Calculated properties

formula, case, functional, remark, result
"the aqueous cleavage of the Si-Si bond of Si(OH)-Si at a corner of a ten-atom cage cut from silicon and capped with H, as on a (111) face (a cluster model of silicon) by NH2O⁻", "3 further explicit waters, etchant at 1 mol/L, associative path", LC-ωPBE-D3(BJ)/SMD//B3LYP-D4, this method missed its lab check; the change with temperature is unreliable, per-bond log10 TST rate (rate in s⁻¹) for 1 M etchant at T = 80 °C 3.8
water-phase oxidation of Ge-H in the germanium model cluster GeH2(GeH3)-H by H2O2 with HF, one-step oxidation by 1 molar preassociated etchant with 3 added explicit waters, r2SCAN-D4/SMD//B3LYP-D4, "this method missed its lab check; the change with temperature is unreliable; B3LYP-D4 and ωB97M-V disagree, so the saddle may be misplaced; ωB97M-V's barriers for Ge and SiGe are far above those from measured etch rates", lg(k/s⁻¹) per bond from Eyring theory at 80 °C and c(preassociated etchant) = 1 mol/L -1.0
wet etching of the Si-N bond in SiF2-NH of the ring cluster SiF2NH(SiH2NH)2 (silicon nitride model) by HF and H3O⁺, "3 additional explicit water molecules, 1 M preassociated etchant, associative pathway", ωB97M-V/C-PCM//B3LYP-D4, this method missed its lab check; the change with temperature is unreliable; ωB97M-V's Si-N barriers are far below those from measured etch rates, lg(k/s⁻¹) per bond from Eyring theory at 80 °C and c(preassociated etchant) = 1 mol/L 8.0
the aqueous cleavage of the Ge-H bond of GeH2(SiH3)-H (a cluster model of SiGe) by water (helped by H3PO4), "3 further explicit waters, etchant at 1 mol/L, direct path with no adduct", r2SCAN-D4/SMD//B3LYP-D4, this method missed its lab check; the change with temperature is unreliable; ωB97M-V's barriers for Ge and SiGe are far above those from measured etch rates, per-bond log10 TST rate (rate in s⁻¹) for 1 M etchant at T = 80 °C -9.5; per-bond log10 TST rate (rate in s⁻¹) for 1 M etchant at T = 160 °C -7.1
water-induced Si–O bond rupture facilitated by aqueous NH3 in the organosilicate low-k model compound Si(OSiH3)(CH3)2-OSiH3, "3 additional explicit water molecules, 1 M etchant, associative mechanism", PBE0-D3(BJ)/SMD//B3LYP-D4, this method missed its lab check; the change with temperature is unreliable, per-bond log10 TST rate (rate in s⁻¹) for 1 M etchant at T = 80 °C -1.8
Sn–O bond cleavage in Sn(OH)-OSnOH (a cluster model of SnO) by HCl in aqueous solution, "3 extra explicit H2O, [preassociated etchant] = 1 M, via initial coordination of the entering group to the metal", r2SCAN-D4/SMD//B3LYP-D4, "this method missed its lab check; the change with temperature is unreliable; rough, as its top isn't a saddle; the metal has fewer neighbors than in many solids, so may react far more easily than its film; the metal may hold too few waters; ωB97M-V's barriers on metals are below measured ones; forms with a further bridge, which can be much lower, were left out", lg(k/s⁻¹) per bond from Eyring theory at 80 °C and c(preassociated etchant) = 1 mol/L 9.7
the aqueous cleavage of the Si-N bond of Si(NHSiH3)(NH2)2-NHSiH3 (a cluster model of silicon nitride) by HF with H3PO4, "3 further explicit waters, etchant at 1 mol/L, its parts already together, associative path", LC-ωPBE-D3(BJ)/SMD//B3LYP-D4, "this method missed its lab check; the change with temperature is unreliable; probably overstates the barrier, as another protonated group would leave first; ωB97M-V's Si-N barriers are far below those from measured etch rates", lg(k/s⁻¹) per bond from Eyring theory at 80 °C and c(preassociated etchant) = 1 mol/L 8.0; lg(k/s⁻¹) per bond from Eyring theory at 160 °C and c(preassociated etchant) = 1 mol/L 9.1
Si–C bond cleavage in the SiC or SiCO cluster model SiF3-CH2SiH3 by H3PO4 in aqueous solution, "3 additional explicit water molecules, 1 M etchant, associative mechanism", PBE0-D3(BJ)/SMD//B3LYP-D4, this method missed its lab check; the change with temperature is unreliable, per-bond log10 TST rate (rate in s⁻¹) for 1 M etchant at T = 80 °C -10.9; per-bond log10 TST rate (rate in s⁻¹) for 1 M etchant at T = 160 °C -8.5
Hf–O bond cleavage by F⁻ in the hafnium silicate cluster model Hf(OSiH3)2(OH)-OSiH3 in aqueous solution, "extra explicit waters: 3, etchant: 1 M, path: new group binds to the metal first", r2SCAN-D4/SMD//B3LYP-D4, "this method missed its lab check; the change with temperature is unreliable; the metal has fewer neighbors than in many solids, so may react far more easily than its film; the metal may hold too few waters; ωB97M-V's barriers on metals are below measured ones; forms with a further bridge, which can be much lower, were left out", per-bond log10 TST rate (rate in s⁻¹) for 1 M etchant at T = 80 °C 3.9
breaking of the Si-N bond by HF2⁻(aq) in SiN_x modeled as the cluster Si(NH2)2(OH)-NHSiH3, "4 additional explicit water molecules, 1 M etchant, associative mechanism", r2SCAN-D4/SMD//B3LYP-D4, "this method missed its lab check; the change with temperature is unreliable; probably overstates the barrier, as another protonated group would leave first; ωB97M-V's Si-N barriers are far below those from measured etch rates", per-bond log10 TST rate (rate in s⁻¹) for 1 M etchant at T = 80 °C 3.5
Si-H oxidation in Si(SiH3)(OH)2-H by ethaneperoxoic acid with HF in water (Si cluster model), "extra explicit H2O: 3, etchant: 1 M and preassociated, oxidation: multistep", LC-ωPBE-D3(BJ)/SMD//B3LYP-D4, this method missed its lab check; the change with temperature is unreliable, lg(k/s⁻¹) per bond from Eyring theory at 80 °C and c(preassociated etchant) = 1 mol/L -6.0
"aqueous cleavage of the Si-O bond of Si-OH at a corner of the cage Si4O6, whose other corners bear H (a cluster model of SiO2) by water", associative reaction in pure water with 3 more waters included explicitly, LC-ωPBE-D3(BJ)/SMD//B3LYP-D4, this method missed its lab check; the change with temperature is unreliable, log10 of the per-bond transition state theory rate in s⁻¹ at 80 °C in pure H2O 4.6; log10 of the per-bond transition state theory rate in s⁻¹ at 160 °C in pure H2O 4.4
Si–O bond-breaking step in the wet etching of SiO2 (modeled by the Si(OSiH3)2(OH)-OH cluster) by aqueous HF with HCl, "3 additional explicit water molecules, 1 M preassociated etchant, associative pathway", r2SCAN-D4/SMD//B3LYP-D4, this method missed its lab check; the change with temperature is unreliable, lg(k/s⁻¹) per bond from Eyring theory at 80 °C and c(preassociated etchant) = 1 mol/L 2.9
cleavage of the Si–Ge bond by aqueous OH⁻ in the Si(GeH3)(OH)2-GeH3 cluster model of SiGe, "6 additional explicit water molecules, 1 M etchant, associative mechanism", ωB97M-V/C-PCM//B3LYP-D4, this method missed its lab check; the change with temperature is unreliable; ωB97M-V's barriers for Ge and SiGe are far above those from measured etch rates, per-bond log10 TST rate (rate in s⁻¹) for 1 M etchant at T = 80 °C 3.8
"Si-H oxidation at an edge Si(OH)-H site of an H-terminated Si₁₀ cluster model of Si(100), by aqueous H2O2/HF", "extra explicit H2O: 3, etchant: 1 M and preassociated, oxidation: multistep", r2SCAN-D4/SMD//B3LYP-D4, this method missed its lab check; the change with temperature is unreliable, lg(k/s⁻¹) per bond from Eyring theory at 80 °C and c(preassociated etchant) = 1 mol/L 1.7
the aqueous cleavage of the Si-Si bond of SiF3-SiH3 (a cluster model of silicon) by water (helped by NH3), "3 further explicit waters, etchant at 1 mol/L, associative path", DLPNO-CCSD(T)/CBS//B3LYP-D4 plus ωB97M-V/SMD solvation, this method missed its lab check; the change with temperature is unreliable, per-bond log10 TST rate (rate in s⁻¹) for 1 M etchant at T = 80 °C 1.8